Within r2SCAN meta-GGA, Rh2IrZn (P4/mmm, tetragonal) is found to have a colour CIELAB (L*) of 88, a colour CIELAB (a*) of -2, a colour CIELAB (b*) of 1 and a colour CIELAB (C*) of 2. CaMg2CuAu4 (R-3m, rhombohedral) was studied in r2SCAN meta-GGA, where its colour CIELAB (L*) equals 87, its colour CIELAB (a*) equals 2, its colour CIELAB (b*) equals 10 and its colour CIELAB (C*) equals 10. Within r2SCAN meta-GGA, Sc6AgGa5 (Cmmm) is found to have a colour CIELAB (L*) of 79, a colour CIELAB (a*) of 1, a colour CIELAB (b*) of 3 and a colour CIELAB (C*) of 3. CoInSn (F-43m, cubic) was studied in r2SCAN meta-GGA, where its colour CIELAB (L*) equals 78, its colour CIELAB (a*) equals 3, its colour CIELAB (b*) equals -5 and its colour CIELAB (C*) equals 6. LaPtAl (P-62m, hexagonal) was studied in r2SCAN meta-GGA, where its colour CIELAB (L*) equals 77, its colour CIELAB (a*) equals -3, its colour CIELAB (b*) equals 4 and its colour CIELAB (C*) equals 5. Rh2Ga2Ge (P-3m1, trigonal) was studied in r2SCAN meta-GGA, where its colour CIELAB (L*) equals 76, its colour CIELAB (a*) equals -2, its colour CIELAB (b*) equals 4 and its colour CIELAB (C*) equals 5. Within r2SCAN meta-GGA, Ba2Pd4InGa3 (P-4m2, tetragonal) is found to have a colour CIELAB (L*) of 85, a colour CIELAB (a*) of -5, a colour CIELAB (b*) of 15 and a colour CIELAB (C*) of 16. Within r2SCAN meta-GGA, La2Ag5Zn12 (R-3m, rhombohedral) is found to have a colour CIELAB (L*) of 85, a colour CIELAB (a*) of -4, a colour CIELAB (b*) of 4 and a colour CIELAB (C*) of 5. Within r2SCAN meta-GGA, Ba2LaIr (R3m, rhombohedral) is found to have a colour CIELAB (L*) of 71, a colour CIELAB (a*) of -2, a colour CIELAB (b*) of 10 and a colour CIELAB (C*) of 10. Sc2NiB6 (Pbam, orthorhombic) was studied in r2SCAN meta-GGA, where its colour CIELAB (L*) equals 72, its colour CIELAB (a*) equals -1, its colour CIELAB (b*) equals 1 and its colour CIELAB (C*) equals 2. Within r2SCAN+rVV10, In3Se2 (Fdd2) is found to have a colour CIELAB (L*) of 78, a colour CIELAB (a*) of 3, a colour CIELAB (b*) of 2 and a colour CIELAB (C*) of 4. Within r2SCAN meta-GGA, Ta9Nb2 (C2/m, monoclinic) is found to have a colour CIELAB (L*) of 69, a colour CIELAB (a*) of 9, a colour CIELAB (b*) of -4 and a colour CIELAB (C*) of 10.